r2SCAN with HSE06 band edges predicts that Sn on Si's site in α-quartz SiO2 (space group P3221) (in the growth that favours it most) has a defect formation energy at the valence band maximum (q = +1) of 0.73 eV. r2SCAN with HSE06 band edges gives Li on Mg's site in Ca2MgWO6 (space group P21/c) (in the growth that favours it most) a defect formation energy at the valence band maximum (q = +2) of -0.29 eV. r2SCAN with HSE06 band edges predicts that Hᵢ in Ba₁₀Bi₇O₃₀Sb₃ (space group No. 2) (optimal growth conditions for forming the defect) (remark: further charges may be stable) has a defect formation energy at the valence band maximum (q = +1) of 0.26 eV. r2SCAN with HSE06 band edges predicts that Pr_Cd in CdO₂Zn (space group No. 33) (optimal growth conditions for forming the defect) (remark: further charges may be stable) has a defect formation energy at the valence band maximum (q = 0) of -0.07 eV. r2SCAN with HSE06 band edges gives Pd_Si in silicon (optimal growth conditions for forming the defect) (remark: further charges may be stable) a defect formation energy at the valence band maximum (q = 0) of 2.25 eV. r2SCAN+rVV10 with HSE06 band edges gives Ti_V in α-vanadium pentoxide (space group No. 59) (optimal growth conditions for forming the defect) a defect formation energy at the valence band maximum (q = +3) of -0.24 eV and a defect formation energy at the valence band maximum (q = +1) of 0.45 eV. r2SCAN with HSE06 band edges predicts that a vanadium-on-Bi antisite defect in bismuth vanadate (space group No. 60) (optimal growth conditions for forming the defect) (remark: further charges may be stable) has a defect formation energy at the valence band maximum (q = +2) of -2.34 eV, a defect formation energy at the valence band maximum (q = +1) of -0.66 eV, a defect formation energy at the valence band maximum (q = 0) of 1.73 eV, a defect formation energy at the valence band maximum (q = -1) of 4.60 eV and a defect formation energy at the valence band maximum (q = -2) of 8.80 eV. r2SCAN with HSE06 band edges predicts that O on N's site in Zn2GaO2N (space group Cmc21) (in equilibrium with the phases into which the crystal would decompose) (remark: further charges may be stable) has a defect formation energy at the valence band maximum (q = +1) of -2.38 eV and a defect formation energy at the valence band maximum (q = 0) of 0.23 eV. r2SCAN with HSE06 band edges gives Fᵢ in F₆SnSr (space group No. 225) (optimal growth conditions for forming the defect) a defect formation energy at the valence band maximum (q = +1) of 0.53 eV. r2SCAN with HSE06 band edges predicts that F_O in AgAuBa₄O₆ (space group No. 63) (8g (0.16, 0.4, 0.25), in the defect's most favourable growth limit) (remark: further charges may be stable) has a defect formation energy at the valence band maximum (q = +1) of -0.24 eV. r2SCAN with HSE06 band edges gives Mn on In's site in In3AlP4 (space group P-43m) (in the growth that favours it most) a defect formation energy at the valence band maximum (q = +2) of 1.45 eV, a defect formation energy at the valence band maximum (q = +1) of 1.15 eV and a defect formation energy at the valence band maximum (q = 0) of 1.18 eV. r2SCAN with HSE06 band edges gives a substitutional vanadium impurity at the Ti site in monoclinic bismuth titanate (2a site (0.58, 0.25, 0.36), most favorable growth conditions for the defect) a defect formation energy at the valence band maximum (q = 0) of 0.38 eV. r2SCAN with HSE06 band edges gives Siᵢ in thortveitite-type indium disilicate (optimal growth conditions for forming the defect) a defect formation energy at the valence band maximum (q = +2) of -1.01 eV. r2SCAN with HSE06 band edges predicts that Sr_W in N₂OSrW (space group No. 1) (Wyckoff position 1a at (0.64, 0.62, 0.11), chemical potentials set by the host's decomposition phases) has a defect formation energy at the valence band maximum (q = -4) of 10.31 eV. r2SCAN with HSE06 band edges gives interstitial N in rock-salt ScN (space group Fm-3m) (in the growth that favours it most) a defect formation energy at the valence band maximum (q = 0) of 5.11 eV and a defect formation energy at the valence band maximum (q = -1) of 5.64 eV. r2SCAN with HSE06 band edges predicts that Ba_Bi in B₄BaBi₂O₁₀ (space group No. 14) (crystallographic site 4e at (0.27, 0.65, 0.63), synthesis conditions most favoring the defect) (remark: further charges may be stable) has a defect formation energy at the valence band maximum (q = 0) of 1.39 eV and a defect formation energy at the valence band maximum (q = -1) of 2.60 eV. r2SCAN with HSE06 band edges gives Nb_W in Ag₆O₂₀Te₄W₃ (space group No. 15) (Wyckoff site 8f, x = 0.16, y = 0.31, z = 0.34, chemical potentials fixed by the decomposition phases) (remark: further charges may be stable) a defect formation energy at the valence band maximum (q = +1) of 1.75 eV, a defect formation energy at the valence band maximum (q = 0) of 0.97 eV and a defect formation energy at the valence band maximum (q = -1) of 2.00 eV. r2SCAN with HSE06 band edges predicts that Caᵢ in Ca₄O₉Ta₂ (space group No. 14) (optimal growth conditions for forming the defect) (remark: further charges may be stable) has a defect formation energy at the valence band maximum (q = +1) of 0.51 eV. r2SCAN with HSE06 band edges gives N_O in Ca₃OSi (space group No. 62) (optimal growth conditions for forming the defect) (remark: Its formation energy is below zero at every Fermi level, so either the crystal takes up this defect in bulk, or a competing phase that would limit it isn't listed) a defect formation energy at the valence band maximum (q = 0) of -0.13 eV and a defect formation energy at the valence band maximum (q = -1) of -0.13 eV. r2SCAN with HSE06 band edges gives Al_Ge in monoclinic CaGe₂O₅ (4a site (0, 0, 0), most favorable growth conditions for the defect) (remark: further charges may be stable) a defect formation energy at the valence band maximum (q = 0) of 1.45 eV and a defect formation energy at the valence band maximum (q = -1) of 3.13 eV. r2SCAN+rVV10 with HSE06 band edges predicts that F_O in Ba₂OSe (space group No. 31) (optimal growth conditions for forming the defect) (remark: further charges may be stable) has a defect formation energy at the valence band maximum (q = +1) of -2.31 eV and a defect formation energy at the valence band maximum (q = 0) of 0.57 eV. r2SCAN with HSE06 band edges predicts that N_O in Ca₃O₄Sr (space group No. 221) (1b site (0.5, 0.5, 0.5), under growth conditions most favorable to the defect) has a defect formation energy at the valence band maximum (q = +1) of 0.23 eV. r2SCAN+rVV10 with HSE06 band edges gives Sb_Sn in tin(IV) fluoride (space group No. 139) (optimal growth conditions for forming the defect) a defect formation energy at the valence band maximum (q = 0) of 1.43 eV. r2SCAN with HSE06 band edges predicts that Co_Zr in CaO₆Y₂Zr (space group No. 146) (optimal growth conditions for forming the defect) (remark: further charges may be stable) has a defect formation energy at the valence band maximum (q = +3) of -0.06 eV, a defect formation energy at the valence band maximum (q = +2) of -0.64 eV and a defect formation energy at the valence band maximum (q = +1) of 0.23 eV. r2SCAN with HSE06 band edges gives Nbᵢ in lanthanum niobate (space group No. 88) (optimal growth conditions for forming the defect) (remark: further charges may be stable) a defect formation energy at the valence band maximum (q = -1) of 8.19 eV. r2SCAN+rVV10 with HSE06 band edges gives F_O in C₁₅H₁₂Br₂N₂O₃ (space group No. 9) (Wyckoff position 4a at (0.22, 0.09, 0.71), chemical potentials set by the host's decomposition phases) a defect formation energy at the valence band maximum (q = +1) of -0.05 eV. r2SCAN+rVV10 with HSE06 band edges predicts that Mn on Zr's site in 1T-ZrSe2 (space group P-3m1) (in the growth that favours it most) has a defect formation energy at the valence band maximum (q = 0) of 0.70 eV and a defect formation energy at the valence band maximum (q = -1) of 1.20 eV. r2SCAN with HSE06 band edges gives Ta_La in hexagonal lanthanum oxide (optimal growth conditions for forming the defect) (remark: further charges may be stable) a defect formation energy at the valence band maximum (q = +1) of -1.63 eV. r2SCAN with HSE06 band edges gives As_P in 2-manganese tetraphosphide (2i site at (0.3, 0.65, 0.42), under the growth conditions most favorable for the defect) (remark: further charges may be stable) a defect formation energy at the valence band maximum (q = 0) of 0.32 eV. r2SCAN with HSE06 band edges predicts that Gaᵢ in silver gallium sulfide (space group No. 33) (optimal growth conditions for forming the defect) has a defect formation energy at the valence band maximum (q = +3) of -0.86 eV and a defect formation energy at the valence band maximum (q = +2) of 0.21 eV. r2SCAN+rVV10 with HSE06 band edges gives Inᵢ in AlIn₃Sb₄ (space group No. 215) (optimal growth conditions for forming the defect) (remark: further charges may be stable) a defect formation energy at the valence band maximum (q = +3) of 1.45 eV. r2SCAN with HSE06 band edges predicts that In_Mg in AgF₆InMg (space group No. 102) (optimal growth conditions for forming the defect) has a defect formation energy at the valence band maximum (q = +1) of -0.93 eV.